When an N atom (in C8H25N4Sn; bonded to H, 2 C and Sn) of reacted Sn(NMe2)4 (turned into C8H25N4Sn (with H from the slab, on O)) on OH-terminated amorphous SiO$_{2}$ (4.1 OH nm⁻²) (surface coverage 0.69 nm⁻²) is calculated with PBEsol ΔSCF on r2SCAN+rVV10 geometries (remark: its lab check passed, but had no case like this; one small patch, and a learned potential made the glass; the surface is metastable, as it has a lower form; other products may be lower), the core-level N 1s binding energy (from the vacuum level of the adsorbate-free surface, calibrated to one measured line) is 405.82 eV.
When a Ga atom (with a share of the trapped electrons; neighbours O at 1.88, 1.90 and 1.92 Å; nearest metal Ga at 2.65 Å; 3.6 Å from the defect) at an O vacancy holding one H (charge -1; as H on metal; the missing O was bonded to 1 In and 2 Zn; nearest metals Zn at 1.9 Å, In at 2.2 Å, Zn at 2.4 Å, Ga at 3.0 Å and Zn at 3.5 Å) in amorphous InGaZnO4 is calculated with LAK ΔSCF on r2SCAN geometries (remark: not checked against measurements; a learned potential made the glass; metals trap two of the electrons, and in HSE06 such forms are almost never as stable as charge +1; without the cell's charged background, about 0.2 eV higher per unit of positive charge), the core-level Ga 2p binding-energy shift (relative to its element's mean in the defect-free film) is -0.74 eV.
We ran one-shot HSE06 on r2SCAN+rVV10 orbitals and geometries on a substrate-free HfO$_{2}$ film 6 cation layers thick, cut parallel to the (001) plane of the monoclinic P21/c crystal (26 Å² surface cell, 2 × (one O swapped for 2 F) on each of the top and bottom faces) (remark: this method missed its lab check; the k-mesh can miss a band edge) and found that its ionisation energy (from the bulk band edge, mean of both faces) is 10.23 eV.
We ran ωB97M-V/SMD//B3LYP-D4 on the second transition state in the aqueous cleavage of the Si-N bond of Si(OSiH3)2(OH)-NHSiH3 (a cluster model of silicon oxynitride) by HF (3 further explicit waters, etchant at 1 mol/L, associative path; at this point: H transfer) and found that its Si-N Wiberg bond order (bond to the leaving group) is 0.62, its intrinsic atomic orbital charge on the central Si is 1.87 e and its intrinsic atomic orbital charge on the leaving N is -1.08 e.
We ran transition-state theory on r2SCAN+rVV10 on (cyclopentadienyl)tris(dimethylamido)hafnium adsorbed on a full inhibitor layer of acetylacetone (enol) (bound by Hacac → C5H7O2* + ½ H2; 2.5 per nm²), less one molecule per cell, on bare Ru(0001) slab (supercell area of 1.57 nm²) (remark: not checked against measurements; with estimated vibrations) and found that its Arrhenius activation energy of molecular desorption (250 °C) is 1.10 eV, its log10 of the prefactor of molecular desorption in s⁻¹ (250 °C) is 19.1, its log10 of the rate constant of molecular desorption in s⁻¹ (150 °C) is 6.0, its log10 of the rate constant of molecular desorption in s⁻¹ (250 °C) is 8.6 and its log10 of the rate constant of molecular desorption in s⁻¹ (350 °C) is 10.2.
We ran r2SCAN on the Σ73 (11 5 0)[001] symmetric tilt grain boundary in bcc Mo and found that its shortest Mo-Mo distance is 2.41 Å.
When the reaction SiMe2(NMe2)2 → SiC6H18N2(H)* (in which the surface's O-H bond parts, with what it took from the surface in brackets; SiMe2(NMe2)2 = bis(dimethylamino)dimethylsilane) on TiN(111), with a full layer of O in the places of the next N, and H on one O in three (0.93 nm² cell, gas at 10 Pa) is calculated with transition-state theory on r2SCAN+rVV10 (remark: this method missed its lab check on sticking probabilities; no saddle was found), the log10 of the forward rate per site in s⁻¹, ignoring the reverse reaction (250 °C) is 4.3.
We ran HSE06 on r2SCAN geometries on an O atom (neighbours In at 2.07 Å (which has 5 O), In at 2.09 Å (6 O), In at 2.14 Å (5 O); 3.36 Å from the defect) at an O vacancy (charge +1; the missing O was bonded to 1 In and 2 Ga; nearest metals Ga at 1.7 Å, In at 2.1 Å, Ga at 2.1 Å, Ga at 3.2 Å and In at 3.2 Å) in indium gallium oxide (amorphous, 3 In per 1 Ga) (remark: a learned potential made the glass; this form is never the stable one in HSE06) and found that its net s spin on the atom (in its PAW sphere) is 0.006 electrons and its net p spin on the atom (in its PAW sphere) is 0.055 electrons.
When the reaction SiH3Cl(g) → SiH3* + Cl* (dissociative adsorption) at two neighbouring top atoms (bare Si and bare Si) on Si(111) with H termination away from the reaction site (surface supercell of 1.15 nm²) is calculated with rev-vdW-DF2//r2SCAN+rVV10 (remark: r2SCAN+rVV10 missed its lab check on barriers), the activation barrier (from the adsorbed state) is -0.01 eV, the transition-state energy (relative to the separated reactants) is -0.31 eV, the reverse barrier is 2.34 eV and the overall barrier (largest rise from any state to a later one) is 0.00 eV.
When the gas-phase reaction dmbd → CH3C(CH2)CCH2 + CH3 (dmbd: 2,3-dimethylbutadiene) is calculated with ωB97M-V//PBE0-D3(BJ) in PySCF, the reaction enthalpy at 298 K is 382.4 kJ/mol.
We ran RPBE//r2SCAN+rVV10 on the reaction H(surface) + HF(g) → F(surface) + H2(g) on Si0.5Ge0.5(100)-(2×1), with one H on each dimer atom, after replacing 1.6 H per nm² by F (1.23 nm² cell) (remark: r2SCAN+rVV10 missed its lab check on metals; one random arrangement of the alloy) and found that its mean reaction energy (from zero up to this coverage) is -0.86 eV and its mean reaction energy (from 0.8 per nm² up to this coverage) is -0.87 eV.
We ran transition-state theory on r2SCAN+rVV10 on the reaction [C4H10O3Si]H* + RuO4 → [C4H10O3Si]ORuO2(OH)* at a full inhibitor layer of butyltrihydroxysilane (bound by Si(nBu)(OH)3 + NH2* → SiC4H11O3* + NH3; 3.4 per nm²), less one molecule per cell, on amorphous Si$_{3}$N$_{4}$ surface with 4.3 NH$_{2}$ nm⁻² and 4.3 NH nm⁻² (at a gas pressure of 10 Pa, in a 1.16 nm² simulation cell) (remark: not checked against measurements; its edge-sharing tetrahedra may be unusually reactive; one patch of a glass that a learned potential made; the reference layer relaxed to a lower form; the slab has a lower form; with estimated vibrations) and found that its Arrhenius activation energy of the reaction from the adsorbed state (250 °C) is 1.20 eV, its log10 of the prefactor of the reaction from the adsorbed state in s⁻¹ (250 °C) is 12.6, its log10 of the rate constant of the reaction from the adsorbed state in s⁻¹ (250 °C) is 1.1, its log10 of the reverse rate constant in s⁻¹ (250 °C) is -2.2 and its log10 of the reaction probability per collision (250 °C) is -7.4.
We ran r2SCAN + T-matrix and Boltzmann transport on substitutional boron on the gallium site (BGa) in beta-gallia (tetrahedral Ga site, neutral, B relaxed off the site, 1e20 defects/cm³, 300 K, relaxation-time approximation) (remark: this method missed its lab check) and found that its phonon frequency (below which 50% of the heat is carried) is 2.1 THz and its phonon mean free path (below which 50% of the heat is carried) is 81 nm.
We ran transition-state theory on rev-vdW-DF2//r2SCAN+rVV10 (no better than guessing on published processes) on the initial uptake of TiCl4 with no inhibitor on bare TiN(100) versus methylated amorphous SiO2 (a model of SiOCH), with 2.8 Si-CH3 and 1.4 OH per nm² (precursor supplied at 10 Pa) (remark: this method missed its lab check on sticking probabilities; first steps on ideal surfaces, not a film's selectivity; one patch of a glass that a learned potential made; the slab may have a lower form; this approach missed its lab check on selectivity; uptake on TiN(100) may be too high) and found that its log10 of the uptake rate on TiN(100) over that on SiOCH (150 °C) is 4.5, its log10 of the uptake rate on TiN(100) over that on SiOCH (250 °C) is 4.5 and its log10 of the uptake rate on TiN(100) over that on SiOCH (350 °C) is 4.4.
When gaseous HfH2Cl (name: chlorodihydridohafnium) is calculated with ωB97X-D3(BJ), the Hirshfeld charge on the Hf atom is 0.60 e, the Hirshfeld charge on each H atom is -0.20 e, the Hirshfeld charge on the Cl atom is -0.21 e, the Hirshfeld spin population on the Hf atom is 0.96, the Hirshfeld spin population on each H atom is 0.01 and the Hirshfeld spin population on the Cl atom is 0.02.